DFT results

| Crystal | System | Theory | Remark | Thermodynamic energy threshold E_thr at 0 K [eV] |
|---|---|---|---|---|
| FeI(CO)3⁺ formation from gas-phase FeI2(CO)3 (e⁻ + FeI2(CO)3 → FeI(CO)3⁺ + I + 2e⁻) | - | B2GP-PLYP-D3(BJ)//ωB97X-D3(BJ) | not checked against measurements; a ground state's spin is unsure | 9.39 |
| electron-impact cracking of RhO(OH)2 gas to RhO(OH)⁺ + OH + 2e⁻ | - | r²SCAN-D4//ωB97X-D3(BJ) | not checked against measurements | 12.60 |
| the gas-phase dissociative ionization e⁻ + BCl2(O2CH) → BCl(O2CH) + Cl⁺ + 2 e⁻ | - | PBE0-D3(BJ)//ωB97X-D3(BJ) | not checked against measurements | 17.24 |
| gas-phase ion-pair formation e⁻ + Ru(MeCp)(NH2) → Ru(MeCp)⁺ + NH2⁻ + e⁻ | - | PBE0-D3(BJ)//ωB97X-D3(BJ) | not checked against measurements | 8.92 |
| gas-phase dissociative ionization e⁻ + NEtMe2 → CH3N(CH2)CH2CH3⁺ + H + 2 e⁻ | parent molecule: ethyldimethylamine | CCSD(T)//ωB97X-D3(BJ) | - | 9.26 |
| gas-phase dissociative ionization e⁻ + CH2tBu → CH3C(CH)(CH3)2⁺ (rearranged) + H + 2 e⁻ | parent molecule: neopentyl radical | PBE0-D3(BJ)//ωB97X-D3(BJ) | not checked against measurements | 9.58 |
| gas-phase ion-pair formation e⁻ + ZnEt → Zn⁺ + C2H5⁻ + e⁻ | - | ωB97M-V//ωB97X-D3(BJ) | not checked against measurements | 10.09 |
| gas-phase dissociative ionization e⁻ + MoCl4(NCMe)2 → MoCl4(NCMe)⁺ + MeCN + 2 e⁻ | NCMe: acetonitrile | PBE0-D3(BJ)//ωB97X-D3(BJ) | not checked against measurements | 8.59 |
| the gas-phase dissociative electron attachment e⁻ + SbH2(NEtMe) → SbH2⁻ + NEtMe | - | r²SCAN-D4//ωB97X-D3(BJ) | not checked against measurements | 0.49 |
| the gas-phase dissociative ionization e⁻ + AlH(iPr) → Al(iPr) + H⁺ + 2 e⁻ | - | ωB97M-V//ωB97X-D3(BJ) | not checked against measurements | 15.34 |
| gas-phase dissociative ionization e⁻ + BMe2I → BMe2⁺ + I + 2 e⁻ | - | r²SCAN-D4//ωB97X-D3(BJ) | not checked against measurements | 9.70 |
| CoH + O⁺ + 2e⁻ channel in the electron ionization of gas-phase Co(O)H | - | PBE0-D3(BJ)//ωB97X-D3(BJ) | not checked against measurements | 17.70 |
| MgCl + F⁺ + 2e⁻ channel in the electron ionization of gas-phase MgFCl | - | CCSD(T)//ωB97X-D3(BJ) | not checked against measurements | 23.37 |
| Ir(CO)2⁻ + Cl dissociation channel of electron attachment to an isolated IrCl(CO)2 molecule | - | ωB97M-V//ωB97X-D3(BJ) | not checked against measurements; unsure, as CCSD(T) disagrees | 2.16 |
| the gas-phase ion-pair formation e⁻ + TiCl2(NMe2) → TiCl(NMe2)⁺ + Cl⁻ + e⁻ | - | PBE0-D3(BJ)//ωB97X-D3(BJ) | not checked against measurements | 8.01 |
| gas-phase dissociative electron attachment e⁻ + Si(NMe2)(OH) → Si(OH) + NMe2⁻ | - | PBE0-D3(BJ)//ωB97X-D3(BJ) | not checked against measurements | 3.46 |
| gas-phase ion-pair formation e⁻ + Hf(NEt2)2 → Hf(NEt2)⁺ + NEt2⁻ + e⁻ | - | PBE0-D3(BJ)//ωB97X-D3(BJ) | not checked against measurements | 8.77 |
| H⁻ formation from gaseous IrH2F2 by electron-induced ion-pair dissociation, leaving IrHF2⁺ | - | B2GP-PLYP-D3(BJ)//ωB97X-D3(BJ) | not checked against measurements | 12.41 |
| the gas-phase ion-pair formation e⁻ + InMe(OMe) → In(OMe)⁺ + CH3⁻ + e⁻ | - | B2GP-PLYP-D3(BJ)//ωB97X-D3(BJ) | not checked against measurements | 8.93 |
| gas-phase ion-pair formation e⁻ + Ru(C2Me2)(CO)3 → Ru(CO)3⁻ + MeC≡CMe⁺ + e⁻ | C2Me2: 2-butyne | PBE0-D3(BJ)//ωB97X-D3(BJ) | not checked against measurements | 9.30 |
| SeO⁺ formation from gas-phase SeO2 (e⁻ + SeO2 → SeO⁺ + O + 2e⁻) | - | PBE0-D3(BJ)//ωB97X-D3(BJ) | not checked against measurements | 14.04 |
| the gas-phase dissociative electron attachment e⁻ + CF3OCHF2 → CF3OCHF⁻ (rearranged) + F | parent molecule: difluoromethyl trifluoromethyl ether | B2GP-PLYP-D3(BJ)//ωB97X-D3(BJ) | not checked against measurements | 1.88 |
| gas-phase dissociative ionization e⁻ + Ta(NtBu)(OH) → Ta(OH) + NtBu⁺ (rearranged) + 2 e⁻ | - | PBE0-D3(BJ)//ωB97X-D3(BJ) | not checked against measurements | 12.00 |
| Br⁻ formation from gaseous CHClBrI by electron-induced ion-pair dissociation, leaving CHClI⁺ | - | B2GP-PLYP-D3(BJ)//ωB97X-D3(BJ) | not checked against measurements | 7.17 |
| gas-phase dissociative ionization e⁻ + Ga(allyl)3 → Ga(allyl)2 + allyl⁺ + 2 e⁻ | - | r²SCAN-D4//ωB97X-D3(BJ) | not checked against measurements | 10.42 |
| dissociative electron ionisation of an isolated GaS molecule into Ga⁺, neutral S and 2 outgoing electrons | - | CCSD(T)//ωB97X-D3(BJ) | not checked against measurements | 9.49 |
| the gas-phase dissociative ionization e⁻ + SeCl(SH) → SeCl + SH⁺ + 2 e⁻ | - | ωB97M-V//ωB97X-D3(BJ) | not checked against measurements | 12.74 |
| dissociative electron capture by Mg(SiH3)Cl in the gas phase giving MgCl + SiH3⁻ | - | r²SCAN-D4//ωB97X-D3(BJ) | not checked against measurements | 1.05 |
| the gas-phase dissociative ionization e⁻ + MoCpF → MoCp⁺ + F + 2 e⁻ | - | PBE0-D3(BJ)//ωB97X-D3(BJ) | not checked against measurements | 12.17 |
| gas-phase ion-pair formation e⁻ + WOCl4(NHMe2) → WOCl3(NHMe2)⁺ + Cl⁻ + e⁻ | - | ωB97M-V//ωB97X-D3(BJ) | not checked against measurements | 6.38 |
| I⁻ formation from gaseous NI2 by electron-induced ion-pair dissociation, leaving NI⁺ | - | r²SCAN-D4//ωB97X-D3(BJ) | not checked against measurements | 8.17 |
| gas-phase ion-pair formation e⁻ + AlCl2(NHtBu) → AlCl2⁻ + NHtBu⁺ (rearranged) + e⁻ | - | ωB97M-V//ωB97X-D3(BJ) | not checked against measurements | 6.85 |